{"compound": "amorphous MoO3 with 4.1 OH per nm² (a model of molybdenum's native oxide)", "system": "reaction [C2H5O]* + MoO2Cl2 → Cl* + [C2H5O]MoO2Cl at a full inhibitor layer of ethanol (bound by EtOH + OH* → C2H5O* + H2O; 3.4 per nm²), less one molecule per cell,, 1.46 nm² cell", "method": "optB88-vdW//r²SCAN+rVV10", "remark": "not checked against measurements; in the adsorbed product the ligand only bridges to the surface; one patch of a glass that a learned potential made", "energy of the adsorbed products relative to the separated reactants [eV]": -0.71}
{"compound": "bare cubic-phase TaN(100) with a distortion", "system": "reaction HfCl4 → HfCl4* (between the inhibitors) at a full inhibitor layer of 3-hexyne (bound by hexyne → C6H9* + ½ H2; 3.2 per nm²), less one molecule per cell,, 1.54 nm² supercell", "method": "rev-vdW-DF2//r²SCAN+rVV10", "remark": "not checked against measurements; its electronic state is in doubt; the ideal slab's distortion is peculiar to this cell", "energy of the adsorbed products relative to the separated reactants [eV]": -2.92}
{"compound": "dimerized (100) face of Si0.5Ge0.5 (2×1 reconstruction, every dimer atom singly Cl-terminated)", "system": "reaction SiH3Cl → SiH3* + Cl* (opening one of the surface's Si-Ge bonds), 1.22 nm² supercell", "method": "optB88-vdW//r²SCAN+rVV10", "remark": "not checked against measurements; one random arrangement of the alloy", "energy of the adsorbed products relative to the separated reactants [eV]": 0.92}
{"compound": "TiN(111), with a full layer of O in the places of the next N, and H on one O in three, carrying the product of O-H* + WCl5 → O-WCl4* + HCl", "system": "reaction WCl4* + H2 → WHCl3* + HCl, 0.93 nm² cell", "method": "optB88-vdW//r²SCAN+rVV10", "remark": "not checked against measurements; the precursor's own reaction is doubtful", "energy of the adsorbed products relative to the separated reactants [eV]": 1.01, "ΔE_rxn (separated reactants → separated products) [eV]": 1.36, "product desorption energy [eV]": 0.35}
{"compound": "amorphous SiO2 surface with an OH density of 4.1 nm⁻²", "system": "reaction O-H* + Mo(MeCp)(CO)2(NO) → O-Mo(CO)2(NO)* + MeCpH (Mo(MeCp)(CO)2(NO) = dicarbonyl(methylcyclopentadienyl)(nitrosyl)molybdenum) at a full inhibitor layer of (dimethylamino)trimethylsilane (bound by SiMe3(NMe2) + H* → SiC3H9* + C2H7N; 2.8 per nm²), less one molecule per cell,, 1.45 nm² supercell", "method": "optB88-vdW//r²SCAN+rVV10", "remark": "not checked against measurements; includes a rearrangement of the surface; one patch of a glass that a learned potential made; the slab has a lower form", "energy of the adsorbed products relative to the separated reactants [eV]": -0.20}
{"compound": "Si(110):H with one Si–H bond per top-layer atom", "system": "reaction Si-H* + Ru(tmm)(CO)3 → Si-Ru(CO)3(tmm·H)* (Ru(tmm)(CO)3 = tricarbonyl(trimethylenemethane)ruthenium), 1.25 nm² supercell", "method": "rev-vdW-DF2//r²SCAN+rVV10", "remark": "not checked against measurements", "energy of the adsorbed products relative to the separated reactants [eV]": 0.26}
{"compound": "amorphous HfO2 surface with an OH density of 6.7 nm⁻²", "system": "reaction O-H* + Hf(NO3)4 → O-Hf(NO3)3* + HNO3 at a full inhibitor layer of aniline (bound by aniline + OH* → C6H6N* + H2O; 4.2 per nm²), less one molecule per cell,, 1.19 nm² supercell", "method": "rev-vdW-DF2//r²SCAN+rVV10", "remark": "not checked against measurements; one patch of a glass that a learned potential made", "ΔE_rxn (separated reactants → separated products) [eV]": -0.60}
{"compound": "hydroxylated h-La2O3(0001) with 10.0 OH nm⁻²", "system": "reaction O-H* + MoCl5 → O-MoCl4* + HCl at a full inhibitor layer of aniline (bound by aniline + OH* → C6H6N* + H2O; 3.3 per nm²), 1.20 nm² supercell", "method": "optB88-vdW//r²SCAN+rVV10", "remark": "not checked against measurements; a surface atom is drawn up, over an unknown barrier; other bonds change too; the reference layer relaxed to a lower form; the slab has a lower form; the surface has many forms, and lower ones may exist", "ΔE_rxn (separated reactants → separated products) [eV]": -0.43}